Simulation summary

1. B2 Mn2 Si1 in Cmmm, -2.4% (001) biaxial strain, out-of-plane dimension fixed: r2SCAN density of electronic states g(E) within roughly 0.2 eV on either side of the Fermi level 0.343 states/eV per atom, strain-induced change in total energy 24.92 meV/atom, mean in-plane normal stress in the tension-positive convention -21.07 GPa
2. WRu2Zn in Fm-3m, at 10 GPa: PET-MAD-S 1.6 (machine-learned potential) (remark: without LO-TO splitting) highest optical phonon frequency at Γ 266 cm-1
3. N1 Zr2 in I4_1/amd: r²SCAN+SOC density of electronic states g(E) within roughly 0.2 eV on either side of the Fermi level 0.401 states/eV per atom
4. Si1 W1 in P4/nmm, uniaxial strain ∥ [100]: -1%: HSE06 mean atomic volume 13.9 A^3/atom
5. Co1 O6 Sr3 in C2/m, using the Ba3CoO6 cell parameters: r2SCAN (remark: without LO-TO splitting) highest optical phonon frequency at Γ 608 cm-1
6. Co1 Cu1 Pd1 in Imm2: HSE06 (remark: doubtful: it relaxed to a cell whose proportions differ from the given one's by over 8%) magnetic moment per atom 0.82 Bohr magnetons per atom
7. C4 N4 Pt1 Zn1 in P4_2/mcm: PET-OMAD-S+D3(BJ) (machine-learned potential) formation energy from the elements 0.22 eV atom⁻¹
8. Al3 C2 Hf6 N1 in C2/m: r²SCAN+SOC density of electronic states g(E) within roughly 0.4 eV on either side of the Fermi level 0.281 states/eV per atom, enthalpy of mixing ΔH_mix from the R-3m end members Hf2AlN and Hf2AlC -18.56 meV/atom
9. GaBr in Cmcm: LDA mean atomic volume 27.8 A^3/atom
10. Cd1 Cl2 O2 Sn2 in C2/m: HISS computed direct gap Eg,dir 3.487 eV
11. AuAlS2 in C2/c, -1.5% biaxial strain in the (001) plane: PBEsol lowest zone-center optical phonon frequency (negative if imaginary) 54.08 cm-1
12. Ni1 Ru2 in I4/mmm, using the Ru2Pt cell parameters: r²SCAN+rVV10 density of electronic states g(E) within roughly 0.2 eV on either side of the Fermi level 1.245 states/eV per atom, Fermi-surface average of vF 3.767 10⁵ m/s, orientationally averaged unscreened plasma frequency 6.602 eV, ab-plane unscreened plasma frequency 7.131 eV, ħω_p,c 5.391 eV, ρ × λ (directional average) 5.507 10⁻¹⁶ Ω m²
13. 3R-tungsten(IV) selenide, +1% (0001) biaxial strain, out-of-plane dimension fixed: RS-DDH computed band-gap energy 1.42 eV; vs experiment: unstrained WSe2 (2H, P63/mmc): band gap = 1.2 eV (bulk, indirect)
14. Ag1 Ti3 in Pm-3n: PET-MAD-S 1.6 (machine-learned potential) ω_max(Γ) of the simulation cell 272.1 cm-1
15. HfTa2C2 in Immm: PET-OMAD-S (machine-learned potential) mean atomic volume 13.4 A^3/atom
16. Po1 S3 Sr4 in Pm-3m: optB88-vdW directionally averaged hole effective mass (harmonic mean) 0.382 mₑ, G_Hill 29.20 GPa, VRH-averaged elastic modulus E 71.73 GPa, ω_max(Γ) of the simulation cell 187.7 cm-1, enthalpy of mixing ΔH_mix from the Fm-3m end members SrPo and SrS 126.4 meV/atom, Hill-averaged Poisson ratio 0.228
17. Lu2Pb2O7 in Fd-3m: PBEsol (remark: doubtful) ε∞ (isotropic average) 5.941, n_avg (long-wavelength limit, mean over directions) 2.437
18. Cu1 Ni1 Te1 in P4/nmm: LDA mean atomic volume 15.0 A^3/atom
19. Cs2 F6 P1 Rb1 in Fm-3m, using the Cs2RbAsF6 cell parameters: PET-MAD-S 1.6 (machine-learned potential) (remark: without LO-TO splitting) highest optical phonon frequency at Γ 448 cm-1
20. KNaCd2Bi2 in P4mm: PBEsol (remark: without LO-TO splitting) highest optical phonon frequency at Γ 134 cm-1
21. Al3 B2 In1 P6 in P3m1: HSE06 computed direct gap Eg,dir 0.320 eV
22. Al1 Ga3 Sb4 in Amm2, uniaxial strain ∥ [001]: +1.2%: HSE06 mean atomic volume 29.2 A^3/atom
23. Al1 Ga1 In2 Sb4 in R3m: PBEsol compression modulus 47 GPa
24. Mg1 Se2 Te3 Zn4 in I-4m2, ε = +2.4% along [001], all other strain components zero: r2SCAN strain-induced change in total energy 3.364 meV/atom, uniaxial stress (tension positive) 1.651 GPa